| Formula | Symmetry | System | Method | Remark | Result |
|---|---|---|---|---|---|
| Bi2 O12 S3 | #15 | Sb at the Bi position, site fraction 1/4 | mBEEF | doubtful: it includes the strain energy of another functional's geometry | substitution energy 0.60 eV |
| C3 S2 Ti6 | #12 | - | MACE-MPA-0 (machine-learned potential) | - | volume 13.1 Å³ per atom |
| Ba2 P1 Sb1 Sn1 | #11 | (010) surface plane, film thickness 9.2 Å | HSE06 | - | surface energy 0.45 J/m² |
| Ca1 Sr2 Zn9 | #12 | neutral Zn vacancy (site 1 of 3), pure-element reservoirs, 36-atom supercell | PET-OMat-S (machine-learned potential) | - | formation energy 0.71 eV |
| Cr1 Hf2 N6 Zr3 | #164 | Ti at the Zr position (site 2 of 2), site fraction 1/9 | HSE06 | - | net spin moment of the cell 5.423 μB; largest spin moment on one atom 2.211 μB |
| Rb2CoS2 | Ibam | Sr substituting for Rb, 1 in 12 | HSE06 | not the ground state | theoretical widest gap near the Fermi level 1.577 eV; theoretical gap between filled and empty levels 1.577 eV; net spin moment of the cell 17 μB; largest spin moment on one atom 2.592 μB |
| GaSn7Si6Ge10 | P1 | far pair | r2SCAN | - | lattice constant a 10.70 Å; lattice constant b 10.70 Å; lattice constant c 10.98 Å; shortest distance between the two Ga atoms 4.644 Å |
| Cd1 Ge1 K2 Se4 | - | slab model of the (100) surface, ~8 Å thick, indexed on the ordered crystal's axes, outermost Se replaced by Te | HSE06 | - | ionization potential 5.71 eV |
| Ag1 Br1 Cl1 | #11 | nanosheet, 1L | rVV10 | - | cleavage energy 0.37 J/m² |
| Hf2 S6 Sn1 | - | nanosheet | HISS | - | theoretical widest gap near the Fermi level 2.141 eV; theoretical gap between filled and empty levels 2.141 eV |
| Sc5 Sn1 Te5 | #12 | (100) surface plane, film thickness 12.2 Å | r2SCAN | - | density of states within about 0.2 eV of the Fermi level 0.417 states/eV per atom |
| Co3 N1 Pd1 | #221 | neutral H at an interstitial site, supercell size: 35 atoms | r2SCAN | - | largest shift of a host atom 0.027 Å |